{"formula": "FeBr2", "case": "two-dimensional (2D) nanosheet, in-plane strain: +3%, biaxial", "xc": "HSE06", "remark": "doubtful: the run may have ended in a false, metastable or unconverged electronic or spin state", "calculated E_gap [eV]": 0.00}
{"formula": "monoclinic ordered Ta0.5Nb0.5As0.25P0.75", "sg": "Cm", "case": "+1.2% (010) biaxial strain", "xc": "PET-MAD-S 1.6 (machine-learned potential)", "atomic volume [Å³ per atom]": 16.5}
{"formula": "cubic Ca3CSe", "sg": "Pm-3m", "xc": "PET-OMat-S (machine-learned potential)", "compression modulus [GPa]": 49}
{"formula": "TiSSe", "case": "two-dimensional (2D) nanosheet", "xc": "PBEsol", "remark": "doubtful", "vacuum work function [eV]": 5.44}
{"formula": "orthorhombic TiSnPb2O6", "sg": "Pmm2", "xc": "GW (G0W0@PBEsol)", "calculated E_gap [eV]": 3.29}
{"formula": "orthorhombic RuSnSe4", "sg": "Cmmm", "case": "at the lattice parameters of PbRuSe4", "xc": "PBEsol", "total magnetic moment per atom [μ_B/atom]": 0.00}
{"formula": "Ca2HgGa2O6", "sg": "R-3m", "xc": "PBE+D3", "remark": "doubtful", "hole effective mass (harmonic mean over directions) [m₀]": 1.316}
{"formula": "anti-Th3P4-type Bi3La4", "expt.": "band gap = 0 eV (anti-Th3P4 type, a metal, no gap)", "xc": "PBEsol", "calculated E_gap [eV]": 0.00}